DFT results

1. tantalum indium tin carbide Ta₄InSnC₂ (P6̄m2): r2SCAN DOS at the Fermi level 0.40 per eV per atom